Crystal  System  Theory  Remark  Result
•N≡Al3 dangling bond with an added F, near the interface of Al2O3 on Al0.25Ga0.75N(0001)  1.3 Å deep in Al0.25Ga0.75N, interface 2, N-face (000-1) Al0.25Ga0.75N/Al2O3  HISS  one site in one model; a lower structure may be missing; the passivant doesn't stay bonded at the defect; the defect moves or rebonds away from this site; the same calculation in HSE06 missed its lab check  transition level above valence band of Al0.25Ga0.75N (0/-1) 1.67 eV; transition level above valence band of Al0.25Ga0.75N (-1/-2) 2.44 eV
V_As–O complex near the interface of Al2O3 with As-terminated GaAs(001)  in the GaAs, 0.7 Å away from interface 1 with Al2O3, top (001) face, arsenic termination  HSE06  one site in one model; the glass itself may hold the carrier; this method missed its lab check  transition level above valence band of GaAs (+1/-1) 0.56 eV